DFT results

Task: estimate the r2SCAN+rVV10 result for the reaction Si2Cl6(g) → Si2Cl5* + Cl* (dissociative adsorption) at the two atoms of one dimer (bare Si and bare Si) on otherwise H-covered Si(001)-2×1 (2.36 nm² cell).
Answer: length of the new Si-Si bond in the product 2.35 Å and length of the new Cl-Si bond in the product 2.08 Å